Simulation summary

| compound | space group | method | remark | ΔH_mix relative to Au4Al3 (I4/mmm) and Ag4Al3 (I4/mmm) [meV/atom] |
|---|---|---|---|---|
| Ag7AuAl6 | Amm2 | DFT (PBEsol) | doubtful: the cell and its end members may not have kept one structure | 0.631 |
| Ag3Au5Al6 | Amm2 | mBEEF | doubtful: it includes the strain energy of another functional's geometry | -21.70 |